When Be4 Mo1 Nb1 (P-3m1) is calculated with DFT (r2SCAN), the ρ is 5.68 g/cm³, the E_hull (compound itself excluded from the hull) is 9 meV per atom, the E_coh is 4.82 eV atom⁻¹ and the total density of states (TDOS) at E_F is 0.35 per eV per atom.

When C16 Nb7 Sr1 Zr8 (P-1) is calculated with DFT (r2SCAN), the ρ is 6.91 g/cm³, the E_hull (compound itself excluded from the hull) is 123 meV per atom, the E_coh is 7.38 eV atom⁻¹ and the total density of states (TDOS) at E_F is 0.26 per eV per atom.

When Cd1 Na1 O2 Rb1 (I-4m2) is calculated with r2SCAN+rVV10, the ρ is 4.64 g/cm³, the E_hull (compound itself excluded from the hull) is 99 meV per atom and the E_coh is 3.05 eV atom⁻¹.

When MgPd4Au4 (I4/mmm) is calculated with DFT (r2SCAN), the ρ is 14.17 g/cm³, the E_hull (compound itself excluded from the hull) is 9 meV per atom, the E_coh is 3.84 eV atom⁻¹ and the total density of states (TDOS) at E_F is 0.32 per eV per atom.

We ran r2SCAN+U on Ca1 Cr1 O7 P2 (P-1) and found that its ρ is 3.37 g/cm³ and its E_hull (compound itself excluded from the hull) is 15 meV per atom.

When LaCoGeN (P4/nmm) is calculated with DFT (r2SCAN), the ρ is 7.45 g/cm³, the E_hull (compound itself excluded from the hull) is -46 meV per atom, the E_coh is 5.19 eV atom⁻¹ and the total density of states (TDOS) at E_F is 0.42 per eV per atom.

We ran r2SCAN+U on Ba3 Mo2 O9 (R-3c) and found that its ρ is 6.01 g/cm³ and its E_hull (compound itself excluded from the hull) is 7 meV per atom.

When Ag2 Mg1 Sn1 Te4 (I-4) is calculated with r2SCAN+rVV10, the ρ is 5.46 g/cm³, the E_hull (compound itself excluded from the hull) is 35 meV per atom and the E_coh is 3.05 eV atom⁻¹.

We ran DFT (r2SCAN) on Pd1 Rh2 Se4 (C2/m) and found that its ρ is 7.73 g/cm³, its E_hull (compound itself excluded from the hull) is 47 meV per atom, its E_coh is 4.01 eV atom⁻¹ and its total density of states (TDOS) at E_F is 0.52 per eV per atom.

When Ca1 O6 Sn1 Ti2 (Pmn2_1) is calculated with DFT-PBEsol, the ρ is 4.97 g/cm³ and the E_hull (compound itself excluded from the hull) is 65 meV per atom.

We ran DFT (r2SCAN) on C3 Ta1 Ti2 (Immm) and found that its ρ is 8.26 g/cm³, its E_hull (compound itself excluded from the hull) is -4 meV per atom, its E_coh is 7.65 eV atom⁻¹ and its total density of states (TDOS) at E_F is 0.25 per eV per atom.

We ran DFT (r2SCAN) on Co2 In1 Y6 (Immm) and found that its ρ is 5.47 g/cm³, its E_hull (compound itself excluded from the hull) is 13 meV per atom, its E_coh is 4.29 eV atom⁻¹ and its total density of states (TDOS) at E_F is 0.67 per eV per atom.

We ran DFT (r2SCAN) on C27 Fe1 Si26 (F-43m) and found that its ρ is 3.29 g/cm³, its E_hull (compound itself excluded from the hull) is 60 meV per atom, its E_coh is 6.37 eV atom⁻¹ and its total density of states (TDOS) at E_F is 0.11 per eV per atom.

As measured, Sc2S3 (Fddd) has a density of 2.89 g/cm³ (pycnometer) and a cohesive energy of 5.71 eV per atom (heats of formation). When Sc2S3 (Fddd) is calculated with r2SCAN+rVV10, the ρ is 2.94 g/cm³ and the E_coh is 5.75 eV atom⁻¹.

Measurements on Hg1 Li2 Se4 Sn1 (Pmn21) find a density of 5.219 g/cm³ (single crystal, calculated from X-ray cell). When Hg1 Li2 Se4 Sn1 (I-42m) is calculated with r2SCAN+rVV10, the ρ is 5.24 g/cm³, the E_hull (compound itself excluded from the hull) is -12 meV per atom and the E_coh is 3.07 eV atom⁻¹.

We ran r2SCAN+rVV10 on In3 Te4 (R-3m) and found that its ρ is 6.55 g/cm³, its E_hull (compound itself excluded from the hull) is 23 meV per atom, its E_coh is 2.97 eV atom⁻¹ and its total density of states (TDOS) at E_F is 0.18 per eV per atom.

Experiment gives SrHfO3 (perovskite) a density of 7.74 g/cm³ (from unit-cell volume). We ran DFT (r2SCAN) on tetragonal SrHfO3 and found that its ρ is 7.63 g/cm³, its E_hull (compound itself excluded from the hull) is 7 meV per atom and its E_coh is 6.98 eV atom⁻¹.

We ran DFT (r2SCAN) on B3 In1 O6 (C2) and found that its ρ is 3.36 g/cm³, its E_hull (compound itself excluded from the hull) is 47 meV per atom and its E_coh is 6.14 eV atom⁻¹.

When Ca5 Si2 (C2/c) (no spin) is calculated with DFT (r2SCAN), the ρ is 1.99 g/cm³, the E_coh is 3.25 eV atom⁻¹ and the total density of states (TDOS) at E_F is 0.292 per eV per atom.

When Al4 C4 Sn1 (P6_3mc) is calculated with DFT (r2SCAN), the ρ is 4.06 g/cm³, the E_hull (compound itself excluded from the hull) is 212 meV per atom and the E_coh is 5.30 eV atom⁻¹.

We ran DFT (r2SCAN) on Os1 Pt15 Si8 (F-43m) and found that its ρ is 15.11 g/cm³, its E_hull (compound itself excluded from the hull) is -9 meV per atom, its E_coh is 6.19 eV atom⁻¹ and its total density of states (TDOS) at E_F is 0.23 per eV per atom.

We ran DFT (r2SCAN) on Mo1 Ta1 Ti1 (C2/m) and found that its ρ is 10.76 g/cm³, its E_hull (compound itself excluded from the hull) is 7 meV per atom, its E_coh is 6.22 eV atom⁻¹ and its total density of states (TDOS) at E_F is 0.91 per eV per atom.

When Ag5Zn8 (I-43m) is calculated with DFT-PBEsol, the ρ is 8.99 g/cm³, the E_hull (compound itself excluded from the hull) is -4 meV per atom and the total density of states (TDOS) at E_F is 0.15 per eV per atom.

We ran r2SCAN+U on Li1 Ni3 O4 (C2/m) and found that its ρ is 5.81 g/cm³ and its E_hull (compound itself excluded from the hull) is 7 meV per atom.